Simulation summary

At the scalar-relativistic Hartree-Fock level, the isolated neutral Al–Ga diatomic system (lowest electronic state found, head-on collision, by centre-of-mass energy) (remark: not checked against measurements) shows a distance of closest approach (at 1 eV) of 1.965 Å, a distance of closest approach (at 3 eV) of 1.785 Å, a distance of closest approach (at 10 eV) of 1.506 Å, a distance of closest approach (at 30 eV) of 1.199 Å, a distance of closest approach (at 100 eV) of 0.901 Å and a distance of closest approach (at 300 eV) of 0.686 Å.
According to scalar-relativistic PBE0, an isolated pair of neutral Rb and Pd atoms (lowest electronic state found, head-on collision, by centre-of-mass energy) (remark: not checked against measurements) has a distance of closest approach (at 1000 eV) of 0.665 Å and a distance of closest approach (at 3000 eV) of 0.4714 Å.
At the scalar-relativistic Hartree-Fock level, an isolated neutral Xe–Xe atom pair (lowest electronic state found, head-on collision, by centre-of-mass energy) (remark: the same calculation in r2SCAN missed its lab check on noble gases' repulsion below 80 eV) shows a distance of closest approach (at 1 eV) of 3.112 Å, a distance of closest approach (at 3 eV) of 2.714 Å, a distance of closest approach (at 10 eV) of 2.259 Å, a distance of closest approach (at 30 eV) of 1.828 Å, a distance of closest approach (at 100 eV) of 1.389 Å and a distance of closest approach (at 300 eV) of 1.054 Å.
According to scalar-relativistic Hartree-Fock, the isolated neutral Cr–Cu diatomic system (lowest electronic state found, head-on collision, by centre-of-mass energy) (remark: not checked against measurements) has a distance of closest approach (at 1000 eV) of 0.520 Å and a distance of closest approach (at 3000 eV) of 0.3649 Å.
At the scalar-relativistic r2SCAN level, the isolated neutral Co–Rh diatomic system (lowest electronic state found, head-on collision, by centre-of-mass energy) (remark: not checked against measurements; r2SCAN's free Co atom has a configuration that isn't the lowest in CCSD(T)) shows a distance of closest approach (at 1 eV) of 1.653 Å, a distance of closest approach (at 3 eV) of 1.583 Å, a distance of closest approach (at 10 eV) of 1.434 Å, a distance of closest approach (at 30 eV) of 1.248 Å, a distance of closest approach (at 100 eV) of 1.017 Å and a distance of closest approach (at 300 eV) of 0.806 Å.
According to scalar-relativistic r2SCAN, the isolated neutral Co–Ru diatomic system (lowest electronic state found, head-on collision, by centre-of-mass energy) (remark: not checked against measurements) has a distance of closest approach (at 1000 eV) of 0.601 Å and a distance of closest approach (at 3000 eV) of 0.4252 Å.
According to scalar-relativistic ωB97M-V, the isolated neutral Rb–Tl diatomic system (lowest electronic state found, head-on collision, by centre-of-mass energy) (remark: not checked against measurements) has a distance of closest approach (at 300 eV) of 0.976 Å, a distance of closest approach (at 1000 eV) of 0.724 Å and a distance of closest approach (at 3000 eV) of 0.525 Å.
At the scalar-relativistic LDA level, the isolated neutral Li–Ni diatomic system (lowest electronic state found, head-on collision, by centre-of-mass energy) (remark: not checked against measurements) shows a distance of closest approach (at 1000 eV) of 0.261 Å and a distance of closest approach (at 3000 eV) of 0.1532 Å.